Simulation summary

Formula; System; Method; Remark; Reaction energy of filling the O vacancy (negative if favourable) (from ½N2, charge 0 when empty and -1 when filled, Fermi level at the conduction band minimum) [eV]; Reaction energy of filling the O vacancy (negative if favourable) (from ½N2, charge +2 when empty and -1 when filled, Fermi level at the conduction band minimum) [eV]
substitutional N at the O site in low-density amorphous InGaZnO4 (ρ = 5.24 g/cm³); at an O site originally bonded to Ga at 1.80 Å, Ga at 1.87 Å, Zn at 1.95 Å; HSE06 (relaxed in HSE06); "a learned potential made the glass; not checked against measurements, and a related check on crystals missed; one site in one model"; 0.56; 0.61